Calculated properties

RhAl3 intermetallic in P4/mmm, #123, Ni substituting for Rh, sublattice concentration 1/8 | GGA-PBE | substitution energy: 0.70 eV
Pt3S3Se2Te in Cm, #8, neutral S-on-Pt antisite defect (next to 3 S, 1 Se and 2 Te), 27 atoms/cell | PBE+D3(BJ) | mean outward shift of the defect site's first shell of neighbours: 0.081 Å | largest shift of a host atom: 0.160 Å